formula & system & method & remark & result \\
\hline
SiO2 (amorphous, low density) & reaction Si-O + H2 → Si-H + H-O of one molecule with one Si-O bond, at one 1.62 Å bond picked for a low transition state, with the attacked Si bonded to 4 O, and the leaving O to 2 Si at an angle of 129° to the bond & r2SCAN on r2SCAN+rVV10 geometries & barely checked against measurements; the glass is a bond-switching model; probably about 0.2 eV too low, to judge by coupled cluster on molecules & transition-state energy relative to the gas-phase molecule and pristine glass 2.14 eV; activation energy relative to the molecule's lowest-energy state next to the bond 2.17 eV \\
4H-SiC & Rh(C), 4H polytype, quasi-cubic (k) C site, charge -1, Rh relaxed off the site, no free-carrier scattering, averaged over directions & HSE06 (partly with r2SCAN force constants) + T-matrix and Boltzmann transport & the same calculation in r2SCAN missed its lab check on dopants that give free carriers; the defect's scattering is probably a little low; from a small supercell, whose images affect the defect strongly & lattice heat conductivity for 1 × 10¹⁷ defects per cubic centimetre at 300 K 465 W/m-K; 300 K lattice thermal conductivity at a defect density of 1E18 cm-3 424 W/m-K; lattice thermal conductivity at 300 K for a defect concentration of 1 × 10¹⁹ cm⁻³ 310 W/m-K; κ_L at 300 K with 1 × 10²⁰ defects/cm³ 148 W/m-K \\